Calculated properties

Calculations on P4/nmm ZrSiS(001) on I4/mmm Sr3Ti2O7(001) with r²SCAN+rVV10 with HSE06 band edges (remark: this method failed a lab check: a barrier's change between two metals on one substrate) yield an electron barrier of 2.74 eV and a hole barrier of 0.72 eV.

Calculations on the Ti/SiGe(001) interface with DFT-r2SCAN yield an interface energy of -1.18 J/m².